Calculated properties

According to r2SCAN+rVV10//rev-vdW-DF2, the reaction AlH(CH3)2* → AlH(CH3)* + CH3* on Al-terminated γ-TiAl(110) precovered with 17.5 Al per nm² (slab area 1.37 × 10⁻¹⁴ cm² per cell) (remark: the same calculation in rev-vdW-DF2 missed its lab check on clean surfaces' barriers; the barrier may be far too high, as the top wasn't joined to the reactant; no saddle, as the path falls straight to the products; the slab's lower magnetic state isn't used) has a proposed-path peak energy vs. separately adsorbed products of 0.29 eV and an E_max(proposed path) − E(gas-phase reactant) of -1.21 eV.